We ran optB88-vdW on a neutral vacant La site in Li2LaAl in Fm-3m (32-atom supercell, elemental reference states) (remark: doubtful: it includes the strain energy of another functional's geometry) and found that its E_f is 1.0 eV.